DFT results

## SrMgSn (Pnma)
r2SCAN with spin-orbit coupling results
inversion energy by r2SCAN (negative if inverted): 1.09 eV

## Al1 Ba1 H1 Pb1 (P3m1, No. 156)
r2SCAN with spin-orbit coupling results
inversion energy by r2SCAN (negative if inverted): 0.33 eV

## Se2 Te1 (P-3m1, No. 164)
r2SCAN with spin-orbit coupling results
inversion energy by r2SCAN (negative if inverted): -0.26 eV

## Li3N-type trisodium nitride
r2SCAN with spin-orbit coupling results
inversion energy by r2SCAN (negative if inverted): -0.44 eV

## Be1 La1 N2 (Immm, No. 71)
r2SCAN with spin-orbit coupling results
inversion energy by r2SCAN (negative if inverted): -0.47 eV

## Bi2 Cd1 Sr1 (I4/mmm, No. 139)
r2SCAN with spin-orbit coupling results
inversion energy by r2SCAN (negative if inverted): 0.19 eV

## SrBi2Po4 (R-3m)
r2SCAN with spin-orbit coupling results
inversion energy by r2SCAN (negative if inverted): -0.66 eV

## In1 Li2 Sb1 (Fm-3m, No. 225)
r2SCAN with spin-orbit coupling results
inversion energy by r2SCAN (negative if inverted): -0.62 eV

## BiBr (Cmcm)
r2SCAN with spin-orbit coupling results
inversion energy by r2SCAN (negative if inverted): -0.94 eV

## GeAsSe (P-3m1)
r2SCAN with spin-orbit coupling results
inversion energy by r2SCAN (negative if inverted): -0.54 eV

## Ag1 Bi1 Li1 Na1 (Pbam, No. 55)
r2SCAN with spin-orbit coupling results
inversion energy by r2SCAN (negative if inverted): -0.65 eV

## TlBiTe2 (R-3m)
r2SCAN with spin-orbit coupling results
inversion energy by r2SCAN (negative if inverted): -0.24 eV

## Au1 Ca1 Sb1 (P6_3mc, No. 186)
r2SCAN with spin-orbit coupling results
inversion energy by r2SCAN (negative if inverted): -0.75 eV

## Po1 Sb2 Te2 (R-3m, No. 166)
r2SCAN with spin-orbit coupling results
inversion energy by r2SCAN (negative if inverted): -0.35 eV

## CaThN2 (R-3m)
r2SCAN with spin-orbit coupling results
inversion energy by r2SCAN (negative if inverted): 1.33 eV

## cubic barium plumbate
r2SCAN with spin-orbit coupling results
inversion energy by r2SCAN (negative if inverted): -0.69 eV

## Ba1 P2 Pb2 (R-3m, No. 166)
r2SCAN with spin-orbit coupling results
inversion energy by r2SCAN (negative if inverted): 0.07 eV

## Au1 S2 Tl1 (I-42d, No. 122)
r2SCAN with spin-orbit coupling results
inversion energy by r2SCAN (negative if inverted): -1.45 eV

## Ir1 Te1 Y1 (F-43m, No. 216)
r2SCAN with spin-orbit coupling results
inversion energy by r2SCAN (negative if inverted): -0.62 eV

## Cs2TlH2 (R-3m)
r2SCAN with spin-orbit coupling results
inversion energy by r2SCAN (negative if inverted): 0.83 eV